First-principles data

## tetragonal AgBSe2 (space group I-42d, #122), Be substituting for B
the study of a defect (r2SCAN, against HSE06's band edges) results
dopant's formation energy in mid-gap: -0.69 eV

## monoclinic GaAl2P3 (space group Cc, #9), Be substituting for Al
the study of a defect (r2SCAN, against HSE06's band edges) results
dopant's formation energy in mid-gap: 0.29 eV

## tetragonal Ca2Ge7O16 (space group P-4b2, #117), Ga substituting for Ge
the study of a defect (r2SCAN, against HSE06's band edges, with one trapped carrier's self-interaction removed) results
dopant's formation energy in mid-gap: 1.07 eV

## tetragonal La2MgO2Se2 (space group P-4m2, #115), Ca substituting for La
the study of a defect (r2SCAN, against HSE06's band edges, with one trapped carrier's self-interaction removed) results
dopant's formation energy in mid-gap: 0.73 eV

## tetragonal SrTe3O8 (space group P4_2/m, #84), Rb substituting for Sr
the study of a defect (r2SCAN, against HSE06's band edges, with one trapped carrier's self-interaction removed) results
dopant's formation energy in mid-gap: 0.29 eV